According to DD-PBE0 on HSE06 geometries, a ruthenium dopant on a titanium site (RuTi) in tetragonal TiSrO3 (space group I4/mcm, #140) (charge -1, spin 1/2, about C4h symmetry, nucleus: Ru with 6 O at 1.99 to 2.03 Å, part of the defect and with the most spin) (remark: not checked against measurements; some of the distortion may be the host's own) has a quadrupole coupling eQVzz/h of ¹⁰¹Ru of -162 MHz.